DFT results

* hexagonal Sc3ZnN (scandium zinc nitride) (P63/m): HSE06 density of states N(E) averaged over approximately EF ± 0.2 eV 0.171 states/eV per atom
* CaNb2O6 (C2/m), +1% biaxial strain in the (001) plane: r2SCAN ΔE vs. the undeformed cell 1.887 meV atom⁻¹, direction-averaged in-plane stress σip (positive for tension) 2.183 GPa